First-principles data

crystal	system	functional	remark	result
(0001)-oriented α-Al₂O₃ with its surface hydroxylated to 15.3 bridging OH per nm²	Al atom (in C2H5Al; bonded to C, and to 3 O of the surface) of the adsorbed product of the step O-H* + O-AlEt2* → (O)2AlEt* + C2H6 (earlier: AlEt3 monomer binds at O-H and loses Et as C2H6), coverage 0.73 per nm²	r2SCAN ΔSCF on r2SCAN+rVV10 geometries	its lab check passed, but had no case like this; the product may have lower forms	ΔEB(Al 2p3/2) relative to the substrate line -0.38 eV; Al 2p3/2 CLS in the initial-state approximation, relative to the substrate peak -0.66 eV
bare AlN (10-10) substrate	surface Al atom (bonded to 3 N, and to Xe of the adsorbate; 0.1 Å below the adsorbate-free surface's top heavy atom) beside reacted XeF2 (split into Xe (on Al) and 2 × F (on Al)), coverage 1.08 per nm²	PBEsol ΔSCF on r2SCAN+rVV10 geometries	its lab check passed, but had no case like this; other products may be lower	ΔEB(Al 2p3/2) relative to the substrate line 0.59 eV